First-principles data

We ran optB88-vdW on MgZn2O3 (Cc) (-3% uniaxial strain along [001]) and found that its mean electron mass is 0.25 m_e.
We ran r²SCAN on AlB3N2As2 (Pmm2) (under an applied pressure of 2 GPa) and found that its mean electron mass is 0.44 m_e.
We ran PW91 on SnSiC2 (P3m1) and found that its mean electron mass is 0.40 m_e.
When GaCaLiP2 (I-4m2) is calculated with RPBE, the mean electron mass is 0.29 m_e.
We ran GLLB-SC on Si5Ge3 (P-43m) (+2.4% (111) biaxial strain, out-of-plane dimension fixed) (remark: doubtful) and found that its mean electron mass is 0.33 m_e.
We ran GGA-PBE on Zn2SSe (Cm) and found that its mean electron mass is 0.14 m_e.
We ran GGA-PBEsol on SrPbTi2O6 (I4mm) (remark: doubtful) and found that its mean electron mass is 0.64 m_e.
When Al2B3N3P2 (Cm) (under an applied pressure of 10 GPa) is calculated with LDA, the mean electron mass is 0.44 m_e.
We ran GGA-PBEsol on hexagonal Gd2O3 ((0001) biaxial strain, ε = +2%) (remark: doubtful) and found that its mean electron mass is 3.08 m_e.
When ScCuTe2 (P3m1) is calculated with PBE+U, the mean electron mass is 0.66 m_e.
When NaInF4 (R-3m) is calculated with GGA-PBE, the mean electron mass is 0.56 m_e.
We ran r²SCAN on Sn2Ge2SeTe3 (Cm) (+1.6% uniaxial strain along [001], other dimensions held) and found that its mean electron mass is 0.18 m_e.